Simulation summary

Q: What does PBEsol ΔSCF on r2SCAN+rVV10 geometries give for an N atom (in C4H12NSi; bonded to H, C and Si; accepting an H bond from N) of the adsorbed product of the step N-H* + SiH2(NHtBu)2 → N-SiH2(NHtBu)* + tBuNH2 on β-Si3N4(0001) (6.0 NH2/nm², 6.0 NH/nm²) (coverage = 0.67/nm2) (remark: its lab check passed, but had no case like this; the product may have lower forms)?
A: The binding energy Eb of the nitrogen 1s level with respect to the vacuum level of the surface without adsorbates (calibrated to one measured line) is 402.49 eV and the EB(N 1s) − EB(substrate N 1s) is 1.94 eV.

Task: estimate the r2SCAN ΔSCF on r2SCAN+rVV10 geometries result for an N atom (in C7H19HfN2O; bonded to 2 C and Hf; one of 2 alike) of the adsorbed product of the step O-Hf(NEtMe)3* + MeOH → O-Hf(NEtMe)2(OMe)* + HNEtMe (earlier: Hf(NEtMe)4 binds at O-H and loses NEtMe as HNEtMe) on (101) surface of α-cristobalite SiO2 with a single-silanol density of 4.9 nm⁻² (coverage = 0.61/nm2) (remark: its lab check passed, but had no case like this; the product may have lower forms).
Answer: binding energy Eb of the nitrogen 1s level with respect to the vacuum level of the surface without adsorbates (calibrated to one measured line) 402.63 eV